DFT results

DFT (r2SCAN) run on Al5N2Sb3 [Imm2, orthorhombic] finished: electronic density of states near the Fermi level (within about 0.4 eV) = 0.146 states/eV per atom, maximum zone-centre vibrational frequency of the computational cell = 667.2 cm^-1
DFT-PBEsol run on Ni2Ta4S11O [Cm, monoclinic] finished: electronic density of states near the Fermi level (within about 0.4 eV) = 0.474 states/eV per atom, maximum zone-centre vibrational frequency of the computational cell = 655.6 cm^-1